DFT results

Task: estimate the r2SCAN result for an O vacancy with added H near the interface of amorphous SiO2 on amorphous InGaZnO4 (6.4 Å into the amorphous InGaZnO4 from interface 1) (remark: one site in one model; a nearby site is lower; a lower state of another sort isn't counted; a lower structure may be missing; the passivant doesn't stay bonded at the defect; includes a wider rearrangement of the stack; an unsure charge correction; not checked against measurements).
Answer: Eb(H) at EF = EV of a-InGaZnO₄ (vs. free H atom, Eb > 0 means bound) 5.36 eV, H binding energy with EF at midgap of a-InGaZnO₄ (free-atom reference, positive = bound) 4.60 eV and binding energy of H relative to a free H atom (positive if bound), Fermi level at the CBM of amorphous InGaZnO₄ 3.85 eV